SrTeO4 (Pbcn), holes
functional: HSE06+SOC
S (300 K, doping 1e+18 cm⁻³): 718 μV/K
S (300 K, doping 1e+19 cm⁻³): 520 μV/K
S (300 K, doping 1e+20 cm⁻³): 324 μV/K
S (300 K, doping 1e+21 cm⁻³): 151 μV/K